compound  method  shortest Cl-Mo distance (adsorbate Cl, surface Mo) [Å]  shortest B-Mo distance (adsorbate B, surface Mo) [Å]  max. Cl-B bond length (adsorbate) [Å]
BCl3 adsorbed on the Mo(111) surface  rev-vdW-DF2  2.50  2.29  1.97